Calculated properties

an As vacancy with added H near the interface of Al2O3 on As-terminated In0.5Ga0.5As(001) (1.1 Å into the In0.5Ga0.5As from interface 1, the upper As-terminated (001) face of In0.5Ga0.5As against Al2O3) was studied in DFT-HSE06 (remark: one site in one model; one charge is only metastable; this method missed its lab check), where its (+2/+1) charge transition level above the VBM of In0.5Ga0.5As equals 0.78 eV.
Within TASK, an In vacancy near the interface of pseudomorphic In0.5Ga0.5As on InP(001) (2.2 Å into the In0.5Ga0.5As from interface 1, at a site bonded to 4 As) (remark: one site in one model; a metastable level in HSE06; the defect moves or rebonds away from this site; not converged with the cell's size; a broken-symmetry spin state; the same calculation in HSE06 missed its lab check) is found to have a (0/-1) charge transition level above the VBM of In0.5Ga0.5As of 0.19 eV.